Simulation summary

DFT (PBEsol) gives an AgBS$_2$(001) slab (C2/c, monoclinic) (9.2 Å film) an electron affinity of 4.26 eV.

DFT-LDA predicts that the (110) surface of SrTcO3 (C2/m) (10.4 Å film) has an electron affinity of 3.40 eV.

rev-vdW-DF2 gives a (001) film of In2HfO5 (about 11 Å thick (on the ordered crystal's own axes), with Ga for the outermost In) an electron affinity of 4.91 eV.

SG4 gives a Cd$_2$ZnS$_2$Te(010) slab (Imm2, orthorhombic) (6.3 Å film) an electron affinity of 3.95 eV.

rVV10 gives a 2D sheet of Ga$_4$Se$_3$S (C2/m, monoclinic) (2 layers) an electron affinity of 4.55 eV.

HSE06+D3(BJ) gives a 2D sheet of phosphorus (P-3m1, trigonal) (2 layers) an electron affinity of 4.19 eV.

DFT (PBEsol) gives a LaAuO(11-20) slab (R-3m, rhombohedral) (6.1 Å film) an electron affinity of 2.65 eV.

DFT-LDA predicts that an In$_3$SbS$_6$(010) slab (P2$_1$/m, monoclinic) (5.8 Å film) has an electron affinity of 5.09 eV.

HISS gives a Hf$_2$TiSiC$_4$(11-20) slab (P3m1, trigonal) (8.5 Å film) an electron affinity of 2.38 eV.

r2SCAN meta-GGA predicts that Pb₂AcNaS₄(100) (I4/mmm) (8.9-Å-thick slab) has an electron affinity of 3.04 eV.

r²SCAN+D3(BJ) gives the (110) surface plane of cesium hexachlororuthenate(IV) (Fm-3m, cubic) (10.7 Å film) an electron affinity of 5.77 eV.

DFT (PBEsol) predicts that a Li$_2$BaSiTe$_4$(100) slab (I-42m, tetragonal) (3.7 Å film) has an electron affinity of 3.65 eV.

HSE06 hybrid DFT gives a Pb$_2$CdS$_3$(001) slab (Immm, orthorhombic) (18.2 Å film) an electron affinity of 3.46 eV.

DFT (PBEsol) gives a NaAg$_2$AsO$_4$(100) slab (I-42m, tetragonal) (12.3 Å film) an electron affinity of 5.31 eV.

r²SCAN+D3(BJ) predicts that a sheet of ZrPt2S2Se4 (Cm) (2 layers) (remark: doubtful) has an electron affinity of 4.95 eV.

r2SCAN meta-GGA gives an Ag$_2$HgGeS$_3$Te(010) slab (Cm, monoclinic) (12.0 Å film) an electron affinity of 4.78 eV.

DFT-LDA predicts that a cobalt phosphoselenide(100) slab (P2$_1$/c, monoclinic) (16.6 Å film) has an electron affinity of 4.98 eV.

HSE06 hybrid DFT predicts that a BaBi$_2$O$_6$(010) slab (Fddd, orthorhombic) (6.1 Å film) has an electron affinity of 4.48 eV.

DFT (PBEsol) gives a Ni$_2$Ge$_3$O$_8$(100) slab (C2/m, monoclinic) (4.7 Å film) an electron affinity of 4.98 eV.

HSE06 hybrid DFT gives a 2D sheet of P$_2$WO$_8$ an electron affinity of 8.05 eV.

rVV10 predicts that a 2D sheet of Bi$_5$SbS$_2$Te$_7$ (Cm, monoclinic) (2 layers) has an electron affinity of 4.81 eV.

r²SCAN+D3(BJ) predicts that a sheet of GaSe (C2/m) (2 layers) has an electron affinity of 3.58 eV. When GaSe (phase not stated) is measured, the electron affinity is 3.35 eV.

r2SCAN meta-GGA gives a Sr$_2$TiPtO$_6$(100) slab (I4/m, tetragonal) (11.0 Å film) an electron affinity of 4.82 eV.

r²SCAN+D4 predicts that a potassium hexafluoroarsenate(010) slab (C2/m, monoclinic) (15.4 Å film) has an electron affinity of 3.37 eV.